Ag7Au4Sb in C2/m by DFT (r2SCAN) → ρλ figure of merit along the worst transport axis 15.9 ×10⁻¹⁶ Ω m²
Y10Si6B in P-31m by DFT (r2SCAN) → ρλ figure of merit along the worst transport axis 74.2 ×10⁻¹⁶ Ω m², degree of spin polarization of the current 36 %
V4GeC2 in R-3m by DFT (r2SCAN) → ρλ figure of merit along the worst transport axis 20.0 ×10⁻¹⁶ Ω m², degree of spin polarization of the current -15 %
Mg7In2Ga in P3m1 by DFT (r2SCAN) → ρλ figure of merit along the worst transport axis 23.6 ×10⁻¹⁶ Ω m²
Ba2PtAs2 in C2/m by r2SCAN+rVV10 → ρλ figure of merit along the worst transport axis 214 ×10⁻¹⁶ Ω m²
Sr4CaPd2 in Ima2 by DFT (r2SCAN) → ρλ figure of merit along the worst transport axis 62.7 ×10⁻¹⁶ Ω m²
MnRhPd6 in C2/m by DFT (r2SCAN) → ρλ figure of merit along the worst transport axis 14.9 ×10⁻¹⁶ Ω m², degree of spin polarization of the current 43 %
CaRhPtGa2 in I-4m2 by DFT (r2SCAN) → ρλ figure of merit along the worst transport axis 17.2 ×10⁻¹⁶ Ω m²
Lu2Co12P7 in P-6 by DFT (r2SCAN) → ρλ figure of merit along the worst transport axis 73.2 ×10⁻¹⁶ Ω m², degree of spin polarization of the current 38 %
Hf2ZnIn in P4/mmm by DFT (r2SCAN) → ρλ figure of merit along the worst transport axis 19.1 ×10⁻¹⁶ Ω m²
MoNi2Pd6 in C2/m by DFT (r2SCAN) → ρλ figure of merit along the worst transport axis 23.9 ×10⁻¹⁶ Ω m²
ZrRhAu in P63/mmc by DFT (r2SCAN) → ρλ figure of merit along the worst transport axis 15.8 ×10⁻¹⁶ Ω m²
Y2ZrCo2 in Immm by DFT (r2SCAN) → ρλ figure of merit along the worst transport axis 44.2 ×10⁻¹⁶ Ω m²
HfZr2Bi3 in Cmcm by r2SCAN+rVV10 → ρλ figure of merit along the worst transport axis 39.1 ×10⁻¹⁶ Ω m²
WIr3 in Pmmn by DFT (r2SCAN) → ρλ figure of merit along the worst transport axis 12.8 ×10⁻¹⁶ Ω m²
CaMo2Si2C in P4/mmm by DFT (r2SCAN) → ρλ figure of merit along the worst transport axis 36.9 ×10⁻¹⁶ Ω m²
ordered Mg0.5Zn0.5Au in P4/mmm by DFT (r2SCAN) → ρλ figure of merit along the worst transport axis 9.44 ×10⁻¹⁶ Ω m²
Mg2ZnIn2 in Amm2 by DFT (r2SCAN) → ρλ figure of merit along the worst transport axis 10.4 ×10⁻¹⁶ Ω m²
La2Ir4ZnSb3 in P-4m2 by DFT (r2SCAN) → ρλ figure of merit along the worst transport axis 50.3 ×10⁻¹⁶ Ω m²
Zr3Pd2Zn in P4mm by DFT (r2SCAN) → ρλ figure of merit along the worst transport axis 33.0 ×10⁻¹⁶ Ω m², degree of spin polarization of the current -15 %
CaY3Au2 in Pmc21 by DFT (r2SCAN) → ρλ figure of merit along the worst transport axis 66.8 ×10⁻¹⁶ Ω m²
Ti3FeB7 in Cmcm by DFT (r2SCAN) → ρλ figure of merit along the worst transport axis 23.9 ×10⁻¹⁶ Ω m²
BaLa5S6 in C2/m by r2SCAN+rVV10 → ρλ figure of merit along the worst transport axis 17.1 ×10⁻¹⁶ Ω m²
Ca2Au3In in Imm2 by DFT (r2SCAN) → ρλ figure of merit along the worst transport axis 19.9 ×10⁻¹⁶ Ω m²
BaNi4Sb2 in R-3m by DFT (r2SCAN) → ρλ figure of merit along the worst transport axis 116 ×10⁻¹⁶ Ω m²
ScMn3Pt12 in P4/mmm by DFT (r2SCAN) → ρλ figure of merit along the worst transport axis 11.9 ×10⁻¹⁶ Ω m², degree of spin polarization of the current 12 %
Sc2W2C3 in C2/m by DFT (r2SCAN) → ρλ figure of merit along the worst transport axis 40.3 ×10⁻¹⁶ Ω m²
Hf2BSb in P63/mmc by DFT (r2SCAN) → ρλ figure of merit along the worst transport axis 15.5 ×10⁻¹⁶ Ω m²
Mn3Fe9Co in P1 by DFT (r2SCAN) → ρλ figure of merit along the worst transport axis 22.6 ×10⁻¹⁶ Ω m², degree of spin polarization of the current 74 %
Ca2RhPtSn4 in Amm2 by DFT (r2SCAN) → ρλ figure of merit along the worst transport axis 22.6 ×10⁻¹⁶ Ω m²
V5As in Cmmm by DFT (r2SCAN) → ρλ figure of merit along the worst transport axis 18.4 ×10⁻¹⁶ Ω m², degree of spin polarization of the current 13 %
La2RhPt3Sn4 in P-4m2 by DFT (r2SCAN) → ρλ figure of merit along the worst transport axis 67.9 ×10⁻¹⁶ Ω m²